{"formula": "MoPt2Si2Ge", "case": "(010) film, about 9 Å thick (on the ordered crystal's own axes), with Sn for the outermost Si", "xc": "GGA-PBEsol", "mean nearest-neighbour distance [Å]": 2.481, "out-of-plane distance between the outermost atoms [Å]": 9.214, "distance from a substituent to the closest unsubstituted atom of the slab [Å]": 2.689}
{"formula": "CaPd2PAs", "sg": "I4mm", "case": "(100) surface, 6.3 Å film", "xc": "r²SCAN", "mean nearest-neighbour distance [Å]": 2.490, "slab thickness between the outermost nuclei [Å]": 4.791, "shortest interatomic distance [Å]": 2.310}
{"formula": "rhombohedral BeHgS2", "sg": "R3m, No. 160", "case": "(11-20) facet, 5.6 Å slab", "xc": "HSE", "mean nearest-neighbour distance [Å]": 2.147, "slab thickness between the outermost nuclei [Å]": 4.381, "shortest interatomic distance [Å]": 2.021}
{"formula": "tetragonal Ba3LaO4", "sg": "I4/mmm, No. 139", "case": "(100) facet, 10.7 Å slab", "xc": "r²SCAN", "mean nearest-neighbour distance [Å]": 2.492, "slab thickness between the outermost nuclei [Å]": 8.419, "shortest interatomic distance [Å]": 2.255}